First-principles data

GaRuCl₆ (R3̄) was studied in HSE03, where its largest atomic spin magnetic moment equals 0.850 μ_B.
Pt₆Ti₂B (Fm3̄m) was studied in TPSS (remark: doubtful: it includes the strain energy of another functional's geometry), where its formation enthalpy equals -0.57 eV atom⁻¹.
AuInS2 (P42/m) (+1% biaxial strain in the (001) plane, other dimensions held) was studied in HSE06, where its average nearest-neighbour interatomic distance equals 2.351 Å, its shortest center-to-vertex distance in the S coordination polyhedron equals 2.299 Å and its longest S–X distance (X = first-shell neighbor) equals 2.505 Å.
AgAu₆Ta (C2/m) was studied in SevenNet-l3i5 (machine-learned potential), where its formation enthalpy equals -0.03 eV atom⁻¹.
KSrP (P4/nmm) was studied in LDA (remark: without LO-TO splitting), where its highest optical phonon frequency at Γ equals 223 cm-1.
CsCoBr3 (P63/mmc) was studied in r2SCAN, where its net magnetic moment μ equals 0.60 μB per atom.
Y₄La (R3̄m) was studied in PBEsol, where its computed electronic band gap equals 0.00 eV.
BaCu2Bi4 (Cmmm) (on the lattice of BaAu2Bi4) was studied in r²SCAN+D3(BJ) (remark: doubtful), where its average DOS within approximately ±0.2 eV of the Fermi level equals 0.444 states/eV per atom.
Within PET-OMAD-S (machine-learned potential), AgCa₂ (P6̄2m) is found to have a volume of 29.2 Å³/atom.
Within PET-MAD-S 1.6 (machine-learned potential), In₃Zn₃Ir₄ (P2/m) is found to have a lowest zone-centre optic mode frequency (negative when imaginary) of 52.32 cm-1.
Within MS-B86bl, Re₅Si (Cmmm) is found to have a formation enthalpy of 0.15 eV atom⁻¹.
Within CHGNet 0.3.0 (machine-learned potential), Ba2SrHf3O9 (P4/mmm) (at 3 GPa) is found to have a volume of 14.4 Å³/atom.
Within MACE-MPA-0 (machine-learned potential), Cu₂PbGeO₄ (I222) is found to have a volume of 13.8 Å³/atom.
Within PBEsol, Al₃Cr₄Hf (P4/mmm) (lattice fixed to that of TaCr₄Al₃) is found to have a net magnetic moment μ of 1.17 μB per atom.
Within r²SCAN+SOC, In₂Rh₄HfSi (P4/mmm) ((001) plane strained biaxially by +1%) is found to have a volume of 15.7 Å³/atom.
CdNaI₃ (R3̄) ((0001) plane strained biaxially by -1%) was studied in HSE06, where its unit-cell edge length a equals 7.637 Å, its unit-cell parameter c equals 21.86 Å, its crystallographic density Dx equals 4.657 g/cm^3, its average nearest-neighbour interatomic distance equals 3.017 Å, its shortest center-to-vertex distance in the Cd coordination polyhedron equals 2.981 Å and its longest Cd–X distance (X = first-shell neighbor) equals 3.029 Å.
Cu₅Co₃ (P4mm) was studied in r2SCAN, where its net magnetic moment μ equals 0.69 μB per atom.
Within PBEsol, Zn₂CdMg₂Se₅ (I4̄m2) is found to have a crystallographic density Dx of 4.557 g/cm^3, an average nearest-neighbour interatomic distance of 2.517 Å, a unit-cell edge length a of 4.126 Å, a unit-cell parameter c of 29.40 Å and a ⟨d⟩ from the Se site to its 4 NNs of 2.534 Å.
Within r2SCAN, CrB3 (R-3m) (on the lattice of VB3) is found to have an average DOS within approximately ±0.2 eV of the Fermi level of 0.362 states/eV per atom.
NbHfPb₂O₆ (P4/mmm) was studied in r2SCAN, where its unit-cell edge length a equals 4.095 Å, its unit-cell parameter c equals 8.204 Å, its crystallographic density Dx equals 9.439 g/cm^3, its average nearest-neighbour interatomic distance equals 2.207 Å and its shortest Pb nearest-neighbor distance equals 2.892 Å.
Co₁₂Ti₃Ta (Immm) (under an applied pressure of 3 GPa) was studied in PBEsol, where its average DOS within approximately ±0.4 eV of the Fermi level equals 1.291 states/eV per atom, its spin polarization near EF equals -36.54 % and its largest atomic spin magnetic moment equals 1.186 μ_B.
Within MACE-MPA-0 (machine-learned potential), PtCoMnMg (P4̄2m) ((100) plane strained biaxially by -1%) is found to have a strain energy Es of 0.447 meV per atom and a mean in-plane normal stress in the tension-positive convention of -0.464 GPa.
Y₂CaO₄ (Fd3̄m) (lattice fixed to that of CaLa₂O₄) was studied in PBEsol, where its average nearest-neighbour interatomic distance equals 2.379 Å and its ⟨d⟩ from the Y site to its 6 NNs equals 2.365 Å.
Within r2SCAN, Co2AgS4 (Fd-3m) (at 5 GPa) is found to have a volume of 15.6 Å³/atom.
Ga₄Cd₃PtSr₂ (P4̄m2) was studied in r2SCAN, where its average DOS within approximately ±0.2 eV of the Fermi level equals 0.418 states/eV per atom.
Within r2SCAN, Cr₂MoGe (Ama2) is found to have a longest Cr–X distance (X = first-shell neighbor) of 2.919 Å.
Sn2Ta2SSe7 (P3m1) (-0.8% biaxial strain in the (0001) plane) was studied in LDA, where its average DOS within approximately ±0.4 eV of the Fermi level equals 0.346 states/eV per atom.
Within AM05, PbCo₂Ce₂GeH₂ (P4mm) is found to have a net magnetic moment μ of 0.06 μB per atom.
NiAgCuCa₂O₂S₂ (I4̄m2) was studied in PBEsol, where its average DOS within approximately ±0.2 eV of the Fermi level equals 0.369 states/eV per atom, its spin polarization near EF equals -57.92 % and its largest atomic spin magnetic moment equals 0.269 μ_B.
C₆H₁₄N₄O₄S₂ (P1̄) was studied in PBEsol, where its computed minimum direct band gap equals 2.397 eV.
SrBa3Ti4O12 (Amm2) (on the lattice of SrPb3Ti4O12) was studied in HSE06, where its computed electronic band gap equals 3.36 eV.
WAu7 (I4/mmm) was studied in PBEsol, where its formation enthalpy equals 0.25 eV atom⁻¹.